1. CuBO2 [I-42d], (110) surface, 15.2 Å film: HISS electron affinity 2.5 eV